Compound  Symmetry  Functional  V/N [Å³ per atom]
La₂YScO₆  P6̄m2, No. 187  MACE-MPA-0+D3(BJ) (machine-learned potential)  19.7
Sr₄O₂TeSe  Amm2, No. 38  GAM  28.5
Sr3VPO8  R3m  PET-OMAD-S (machine-learned potential)  13.2
Hg2SiGeO6  R-3  TM  10.2
BiInTe3  Cm  SCAN+rVV10  32.8
YPt₅Al₂  Fmmm, No. 69  PET-OMAD-S (machine-learned potential)  15.5
TiTa₂Mo₅  I4/mmm, No. 139  MACE-MPA-0 (machine-learned potential)  16.4
BC₂V₆  R3̄, No. 148  r2SCAN meta-GGA  11.0
Hf₆Co₄Si₃Ge₃  Amm2, No. 38  r2SCAN meta-GGA  15.4
Ta₃Ru  Fm3̄m, No. 225  DFT (PBEsol)  16.3
WReO₆  Amm2, No. 38  rev-vdW-DF2  12.6
CdSn₂S₃  Imm2, No. 44  rVV10  25.1